Calculated properties

| Crystal | Space group | Theory | Magnetic moment [μB/atom] |
|---|---|---|---|
| orthorhombic BaCa2Sn3 | Cmcm | r²SCAN | 0.00 |
| cubic Ta3Re2C | P4_132 | r²SCAN | 0.00 |
| Na7AsS2 | Cmcm | HSE06+D3 | 0.00 |
| cubic RbZn13 | Fm-3c | r²SCAN | 0.00 |
| CaSi7N10 | Pc | r²SCAN | 0.00 |
| L12 Pt3Cd | - | r²SCAN | 0.00 |
| Bi2CdO4 | P42/mbc | r2SCAN+rVV10 | 0.00 |
| orthorhombic Ca3AsN | Cmcm | r²SCAN | 0.00 |
| hexagonal Nb3AsS6 | P6_322 | r²SCAN | 0.00 |
| orthorhombic Ta3Pt2B4 | Immm | r²SCAN | 0.00 |
| HfGe(PO4)2 | C2 | HSE | 0.00 |
| Mn2Ni3Ga | C2/m | r²SCAN | 1.58 |